DFT results

Compound & Case & Functional & Remark & Silicon segregation energy ΔE$_{seg}$ (zero at the film center, negative = more stable) [eV per Si] \\
\hline
unsupported 6-cation-layer Hf$_{0.5}$Zr$_{0.5}$O$_2$ (101) slab cleaved from the tetragonal P42/nmc phase & indexed on a 3.6 × 3.6 × 5.2 Å cell, Hf and Zr in alternate planes, bare, doped with 1 Si for Hf per 45 Å² cell, dopants in the second cation layer & one-shot HSE06 on r²SCAN+rVV10 orbitals and geometries & the same calculation in r2SCAN+rVV10 missed its lab check & -0.171 \\